DFT results

formula & space group & case & method & remark & result \\
\hline
Na$_{2}$Al$_{2}$S$_{3}$Se & C2 & - & PBEsol & without LO-TO splitting & highest phonon wavenumber at q = 0 (without LO–TO splitting) 445 cm-1 \\
Te2Se & P63mc & at 1.5 GPa & rVV10 & without LO-TO splitting & highest phonon wavenumber at q = 0 (without LO–TO splitting) 184 cm-1 \\
Hf$_{3}$TiRh$_{4}$Sb$_{4}$ & P$\bar{4}$3m & - & HSE06 & - & calculated direct band gap 1.501 eV \\
AsTeBr & P63mc & - & r²SCAN+D3(BJ) & - & hole effective mass (harmonic mean over directions) 0.667 m0 \\
In$_{2}$AlAsSb$_{2}$ & P3m1 & (0001) in-plane biaxial strain of +2%, no out-of-plane cell relaxation & r2SCAN & without LO-TO splitting & highest phonon wavenumber at q = 0 (without LO–TO splitting) 337 cm-1 \\
RbScTe$_{2}$ & P6$_{3}$/mmc & - & DD-PBE0 & - & calculated direct band gap 2.281 eV \\
HgBiP & P3m1 & - & PBEsol & - & bulk modulus K 41 GPa \\
CaWO4 & I41/a & - & HSE06 & - & calculated energy gap 5.71 eV \\